Computed values

Compound	System	Theory	Y 5s contribution to the orbital occupied by the extra electron in the rearranged anion [%]	Y 4d contribution to the orbital occupied by the extra electron in the rearranged anion [%]	Fraction of the rearranged anion's excess-electron orbital lying outside the occupied free-atom shells [%]	RMS radius of the excess-electron orbital in the rearranged anion [Å]
gaseous YEt2(NH2)	name: amidodiethylyttrium	ωB97M-V//ωB97X-D3(BJ)	40	18	35	2.9